Computed values

La6CO5 (010) surface (space group C2/m), 16.4 Å film by HSE -> work function φ 2.6 eV
WAgCu, (100) film, about 11 Å thick by AM05 -> work function φ 4.1 eV
Mg2Au2Ag3 (100) surface (space group C2/m), 8.8 Å film by AM05 -> work function φ 3.2 eV
FeCo5Al4, (110) film, about 8 Å thick, with Zn for the outermost Al by vdW-DF2 -> work function φ 5.0 eV
Nb2Co3Sn (10-10) surface (space group P6_3/mmc), 12.9 Å film by GGA-PBEsol -> work function φ 4.3 eV
GaAlGe, (110) film, about 11 Å thick (on the ordered crystal's own axes), with Mg for the outermost Al by GGA-PBEsol -> work function φ 3.7 eV
Ta5Nb4Ru (101) surface (space group P4/mmm), 9.5 Å film by HSE -> work function φ 3.5 eV
CaRh2GeP (space group I4mm), (100) surface, 4.0 Å film by GGA-PBEsol -> work function φ 4.2 eV